r²SCAN+rVV10 run on CdBi2Se (space group P63/mmc) finished: cell volume per atom = 34.6 Å³ per atom
an optimally tuned hybrid (PBE-based, with a spin-orbit correction) run on K3Sn3Sb2As (space group Cmc21) finished: calculated optimally tuned hybrid-functional separation between the lowest direct gap and the fundamental gap = 0.06 eV
r2SCAN run on ScIrAs (space group Pnma) finished: cell volume per atom = 16.4 Å³ per atom
r²SCAN, for the best-conducting or the mean polarisation run on CaPdAl (space group Pbcm) finished: lowest plasmon resonance energy (max-conductivity or avg. polarization) = 11.66 eV
PBEsol with the coupling to phonons run on antiperovskite La3InN (space group Pm-3m) finished: Sommerfeld constant γ = 8.19 mJ/(mol K²)
r²SCAN with the coupling to phonons run on B2 ZrRu (space group Pm-3m) finished: Sommerfeld constant γ from r2SCAN = 1.30 mJ/(mol K²)
LDA run on SrPbAlNbO6 (space group F-43m) finished: density = 7.36 g/cc
r2SCAN run on Ca2BN2 (space group I4/mmm) finished: net magnetic moment μ = 0.15 μB per atom
r²SCAN+rVV10 run on PtSc6Cl10 (space group P-1) finished: calculated minimum direct band gap = 0.88 eV
G₀W₀@r²SCAN run on Na2LuInO4 (space group C2/m), start: r²SCAN finished: smallest direct quasiparticle gap from G0W0 on top of r2SCAN = 4.96 eV, offset of the smallest direct gap above the band gap in G0W0 starting from r2SCAN = 0.14 eV
HSE06 run on LuYO2Cl2 (space group P4mm) finished: calculated band gap = 6.38 eV
HSE06 run on NaSbS2 (space group Pc) finished: E_f = -0.72 eV per atom
an independent-particle absorption spectrum (r²SCAN+D4, shifted to HSE06's gap) run on ThTe2Br2 (space group C2/m) (remark: by direct transitions alone, 0.98 eV above the indirect gap) finished: absorption onset (α = 1 μm⁻¹) = 1.90 eV
r2SCAN run on Bi4O7 (space group P21) finished: electronic dielectric constant = 6.70
PBEsol run on Zr2Ni2In (space group P4/mbm) finished: density = 8.23 g/cc, density of states at the Fermi energy = 0.62 per eV per atom
HSE06 run on RbAgHgS2 (space group Cmme) finished: calculated minimum direct band gap = 2.56 eV
HSE06 run on alpha-HgI2 (space group P42/nmc) finished: calculated band gap = 2.09 eV [lab value: band gap = 2.13 eV (tetragonal, 300 K, direct)]
PBEsol, at 300 K with vibrations run on ThRu4Sb12 (space group Im-3) finished: finite-temperature volume V at 300 K (DFT-PBEsol, vibrations included) = 23.47 Å³ per atom
PBEsol run on Ba3Ir4Si4 (space group I-43m) finished: resistivity ρ at 300 K = 80.9 uOhm cm
Boltzmann equation in PET-MAD, on a structure that the potential relaxed and DFT didn't run on Ba4GeTe2 (space group I-42d), temperature: 300 finished: ratio of coherences' conductivity κ_C to total lattice thermal conductivity at 300 K (Boltzmann equation, machine-learned force field) = 19 %, MLIP-BTE ratio of four-phonon to total scattering for heat-conducting modes at T = 300 K = 11 %, Λ at κ_cum/κ_L = 0.5 (MLP-based phonon BTE, 300 K) = 11.7 nm
r²SCAN+rVV10 run on Cu2ZnTiS4 (space group P-42m) finished: calculated band gap = 1.33 eV
PBE run on BaTa3Te3 (space group P63/m) finished: density = 8.94 g/cc, atomization energy per atom = 5.38 eV per atom, density of states at the Fermi energy = 0.72 per eV per atom
HSE06 run on Tl4ZnB4O9 (space group C2) finished: calculated band gap = 2.17 eV
r2SCAN run on Zr3AsSe3 (space group P63/m) finished: √⟨v_F²⟩ = 2.34 10⁵ m/s, ω_p,max/ω_p,min = 1.76
r2SCAN run on pyrite-type RhTe2 finished: current spin polarization P (majority minus minority) = 0.0 %
r²SCAN+rVV10 run on ThHg (space group Pm-3m) finished: E_f = -0.25 eV per atom
PBEsol run on KNaGa2Al2 (space group P4mm) finished: resistivity ρ at 300 K = 44.2 uOhm cm
HSE06 run on LiBi3O4Cl2 (space group Amm2) finished: calculated band gap = 3.60 eV
r²SCAN+rVV10 run on CaGa2As2 (space group P63/mmc) finished: net magnetic moment μ = 0.00 μB per atom
r2SCAN run on K2Mg(SeO3)2 (space group R-3m) finished: net magnetic moment μ = 0.00 μB per atom
r2SCAN run on zinc-blende BP (space group F-43m) finished: E_f = -0.48 eV per atom [lab value: formation enthalpy = -27.6 kcal/mol, or -0.598 eV/atom (cubic, 298 K)]
r2SCAN run on SrLaOs2N4 (space group P4/mmm) finished: net magnetic moment μ = 0.00 μB per atom